Simulation summary

- Si in #227, ordered alloy with germanium at a site fraction x = 1/8 on the silicon sublattice, neutral Si7Ge supercell, space group P-43m, uniaxial tension along [111], all other stress components relaxed: r2SCAN [1-10] lateral strain at a longitudinal tensile strain of 1% -0.2 %, [1-10] lateral strain at a longitudinal tensile strain of 2.5% -0.4 %, [1-10] lateral strain at a longitudinal tensile strain of 5% -0.7 %, [1-10] lateral strain at a longitudinal tensile strain of 7.5% -1.0 %, [1-10] lateral strain at a longitudinal tensile strain of 10% -1.2 %, [1-10] lateral strain at a longitudinal tensile strain of 12.5% -1.3 %